Crystal & Symmetry & Method & Largest atomic spin magnetic moment [μ_B] \\
\hline
NiB$_2$SiO$_6$ & R$\bar{3}$ & GAM & 1.596 \\